Calculated properties

compound	space group	system	theory	remark	¹H A-tensor principal component of least magnitude [MHz]	¹H principal hyperfine coupling constant (intermediate in magnitude) [MHz]	largest-magnitude principal value of the ¹H hyperfine tensor [MHz]
α-quartz SiO2	-	Hf–H complex (Hf(Si)–H(i)), charge 0, spin 1/2, about C1 symmetry, nucleus: H with 6 O at 2.30 to 2.53 Å and 1 Hf at 2.34 Å, part of the defect and with the most spin	DFT-HSE06	this charge is never the stable one	1391	1393	1407
zincblende GaAs	-	H interstitial, charge 0, spin 1/2, about C3v symmetry, nucleus: H with 1 Ga at 1.68 Å and 1 As at 1.71 Å, part of the defect, 1.71 Å from the atom with the most spin	DFT-HSE06	this charge is never the stable one	-10.6	-10.6	41.1
corundum (Al2O3)	-	C–H complex (C(Al)–H(i)), charge -1, spin 1/2, about C1 symmetry, nucleus: H with 1 C at 1.05 Å, part of the defect, 1.05 Å from the atom with the most spin	DFT-HSE06	this charge is never the stable one	19.6	-29.8	-54.7
m-ZrO2	-	N–H complex (N(O)–H(i)), charge +1, spin 1/2, on the O site with 3 Zr at a mean 2.09 Å, about C1 symmetry, nucleus: H with 1 N at 1.03 Å and 2 Zr at 2.38 to 2.45 Å, part of the defect, 1.03 Å from the atom with the most spin	DFT-HSE06	this charge is never the stable one	8.22	-50.7	-90.2
Si2N2O	Cmc21	interstitial H, charge 0, spin 1/2, about Cs symmetry, nucleus: H with 2 O at 2.34 to 2.44 Å and 2 N at 2.55 Å, part of the defect and with the most spin	DFT-HSE06	this charge is never the stable one	1419	1422	1423
diamond cubic Si	Fd-3m	C–H complex (C(Si)–H(i)), charge 0, spin 1/2, about C3v symmetry, nucleus: H with 1 C at 1.12 Å, part of the defect, 2.14 Å from the atom with the most spin	DFT-HSE06	-	7.51	-45.1	-45.1